With rev-vdW-DF2, we obtain for monoclinic TeOI2 (P21/c) (at 1 gigapascals) a mh* (harmonic average over directions) of 0.902 m_0. With GGA-PBEsol, we obtain for tetragonal Ta-Pd-Ga compound TaPd9Ga2 (P4/mmm) a density of electronic states g(E) within roughly 0.4 eV on either side of the Fermi level of 0.473 states/eV per atom. With GFN1-xTB (tight binding), we obtain for cubic niobium selenide NbSe2 (Pa-3) a polycrystalline transverse sound velocity of 1.805 km/s and a Debye temperature ΘD from the average sound velocity of 224.5 K. In experiments on NbSe2 (P63/mmc), the Debye temperature is 210 K. With r²SCAN-L, we obtain for hexagonal Pd-In-Sn compound Pd3InSn2 (P6/mmm) (P6/mmm configuration, 30% heteroatomic pairs) (remark: doubtful: it includes the strain energy of another functional's geometry) a formation energy from the elements of -0.42 eV per atom.